Q: What does r²SCAN give for the (110) surface plane of Mg2RhAu intermetallic (P4/mmm) (film 13.7 angstroms in thickness)?
A: The density of states N(E) averaged over approximately EF ± 0.2 eV is 0.329 states/eV per atom.

Task: estimate the SG4 result for the (100) surface plane of V5Ir intermetallic (Cmmm) (film 8.5 angstroms in thickness).
Answer: density of states N(E) averaged over approximately EF ± 0.2 eV 0.991 states/eV per atom

Q: What does r²SCAN give for the (100) surface plane of Pt2PdNi6 intermetallic (P42/mnm) (film 3.8 angstroms in thickness)?
A: The density of states N(E) averaged over approximately EF ± 0.2 eV is 0.811 states/eV per atom, the spin polarization near EF is -56.16 % and the largest atomic spin magnetic moment is 1.132 Bohr magnetons.

Task: estimate the HISS result for Ca8Rh (Fm-3m) (remark: doubtful).
Answer: density of states N(E) averaged over approximately EF ± 0.2 eV 0.587 states/eV per atom

Task: estimate the HSE result for the (001) surface plane of hafnium manganese arsenide HfMn4As2 (P42/mnm) (film 9.4 angstroms in thickness).
Answer: density of states N(E) averaged over approximately EF ± 0.2 eV 0.287 states/eV per atom, spin polarization near EF -30.35 % and largest atomic spin magnetic moment 3.813 Bohr magnetons

Q: What does DFT-LDA give for a (100) slab of germanium telluride (t ≈ 12 Å, outermost Ge atoms replaced with Cd)?
A: The density of states N(E) averaged over approximately EF ± 0.2 eV is 0.369 states/eV per atom.

Task: estimate the HSE result for the (110) surface plane of niobium ruthenium germanide NbRu3Ge2 (P4/mmm) (film 4.2 angstroms in thickness).
Answer: density of states N(E) averaged over approximately EF ± 0.2 eV 0.684 states/eV per atom

Task: estimate the r²SCAN result for the (110) surface plane of RuSn4 intermetallic (Ccce) (film 11.0 angstroms in thickness).
Answer: density of states N(E) averaged over approximately EF ± 0.2 eV 0.484 states/eV per atom

Q: What does r2SCAN+SOC give for the (10-11) surface of RhPt2Sn4 (R-3m) (7.2 Å film)?
A: The density of states N(E) averaged over approximately EF ± 0.2 eV is 0.453 states/eV per atom.

Q: What does r²SCAN give for a (010) slab of Pd5Ag intermetallic (around 12 Å in thickness)?
A: The density of states N(E) averaged over approximately EF ± 0.2 eV is 1.339 states/eV per atom.

Task: estimate the r²SCAN result for the (110) surface plane of ZrAgZn2 intermetallic (Fm-3m) (film 6.8 angstroms in thickness).
Answer: density of states N(E) averaged over approximately EF ± 0.2 eV 0.587 states/eV per atom

Task: estimate the mBEEF result for the (101) surface of Ga6Sn (P4/nbm) (11.8 Å film) (remark: doubtful).
Answer: density of states N(E) averaged over approximately EF ± 0.2 eV 0.365 states/eV per atom

Task: estimate the r²SCAN result for the (110) surface plane of FeZn intermetallic (P4/mmm) (film 10.7 angstroms in thickness).
Answer: density of states N(E) averaged over approximately EF ± 0.2 eV 0.591 states/eV per atom, spin polarization near EF -48.09 % and largest atomic spin magnetic moment 2.940 Bohr magnetons

Task: estimate the HSE result for the (001) surface plane of Ti5NbAl6 intermetallic (Immm) (film 5.9 angstroms in thickness).
Answer: density of states N(E) averaged over approximately EF ± 0.2 eV 0.771 states/eV per atom

Q: What does GGA-PBEsol give for YAuAgIn intermetallic (F-43m)?
A: The density of states N(E) averaged over approximately EF ± 0.2 eV is 0.364 states/eV per atom, the average vF is 7.479 10⁵ m/s, the G_VRH is 27.83 GPa, the Young's modulus E in the Hill approximation is 76.33 GPa, the C11 is 116.7 GPa and the C12 is 90.14 GPa.

Task: estimate the r²SCAN result for a (001) slab of dizirconium carbide (around 9 Å in thickness).
Answer: density of states N(E) averaged over approximately EF ± 0.2 eV 0.538 states/eV per atom

Task: estimate the r²SCAN result for the (110) surface plane of MgScZr2 intermetallic (P4mm) (film 6.7 angstroms in thickness).
Answer: density of states N(E) averaged over approximately EF ± 0.2 eV 1.385 states/eV per atom

Task: estimate the GGA-PBEsol result for the (11-20) surface of MgHf2C (R3m) (4.9 Å film).
Answer: density of states N(E) averaged over approximately EF ± 0.2 eV 0.997 states/eV per atom

Task: estimate the r2SCAN-L result for the (10-11) surface plane of Rh2ZnSn4 intermetallic (R-3m) (film 11.1 angstroms in thickness) (remark: doubtful).
Answer: density of states N(E) averaged over approximately EF ± 0.2 eV 0.548 states/eV per atom

Q: What does rVV10 give for the (0001) surface plane of lithium zinc silicide Li2ZnSi (P63/mmc) (film 4.1 angstroms in thickness)?
A: The density of states N(E) averaged over approximately EF ± 0.2 eV is 0.136 states/eV per atom.

Task: estimate the r²SCAN result for Co4PdAl5 intermetallic (P4/mmm).
Answer: density of states N(E) averaged over approximately EF ± 0.2 eV 0.302 states/eV per atom

Task: estimate the GGA-PBEsol result for the (110) surface plane of Hf5NbRh4 intermetallic (P4/mmm) (film 9.3 angstroms in thickness).
Answer: density of states N(E) averaged over approximately EF ± 0.2 eV 0.833 states/eV per atom

Q: What does GGA-PBEsol give for the (001) surface plane of PdTeI (P42/mmc) (film 11.2 angstroms in thickness)?
A: The density of states N(E) averaged over approximately EF ± 0.2 eV is 0.241 states/eV per atom.

Q: What does GGA-PBEsol give for the (010) surface of La3Pt2Ge4 (C2/m) (8.7 Å film)?
A: The density of states N(E) averaged over approximately EF ± 0.2 eV is 0.741 states/eV per atom.